- hexagonal Ta3AsS3 (P6_3/m): r2SCAN meta-GGA shear modulus 56.9 GPa, Young's modulus 144 GPa, Poisson ratio 0.27, density 8.50 g/cm³, hydrostatic bulk modulus 102 GPa, universal anisotropy index 0.48
- orthorhombic Co2Ir intermetallic (Immm): r2SCAN meta-GGA shear modulus 106 GPa, Young's modulus 276 GPa, Poisson ratio 0.30, density 13.9 g/cm³, hydrostatic bulk modulus 226 GPa, universal anisotropy index 1.1
- hexagonal LaMgZn intermetallic (P-62m): r2SCAN meta-GGA shear modulus 21.6 GPa, Young's modulus 55.8 GPa, Poisson ratio 0.29, density 5.01 g/cm³, hydrostatic bulk modulus 44.5 GPa, universal anisotropy index 0.65
- orthorhombic Rh5GeB2 (Immm): r2SCAN meta-GGA shear modulus 72.2 GPa, Young's modulus 196 GPa, Poisson ratio 0.36, density 10.2 g/cm³, hydrostatic bulk modulus 231 GPa, universal anisotropy index 2.7